Computed values

We ran r2SCAN on monoclinic AlIn3La3 (C2/m) and found that its states at the Fermi level per eV per atom of its element (La 5d) is 0.73, its states at the Fermi level per eV per atom of its element (La 4f) is 0.058, its states at the Fermi level per eV per atom of its element (In 5s) is 0.019, its states at the Fermi level per eV per atom of its element (In 5p) is 0.27 and its states at the Fermi level per eV per atom of its element (Al 3p) is 0.14.

When Ag2HgGeTeSe3 (Cm) is calculated with r2SCAN+rVV10, the states at the Fermi level per eV per atom of its element (Ag 4d) is 0.004, the states at the Fermi level per eV per atom of its element (Hg 5d) is 0.00, the states at the Fermi level per eV per atom of its element (Ge 4s) is 0.00, the states at the Fermi level per eV per atom of its element (Ge 4p) is 0.00, the states at the Fermi level per eV per atom of its element (Te 5s) is 0.00 and the states at the Fermi level per eV per atom of its element (Te 5p) is 0.016.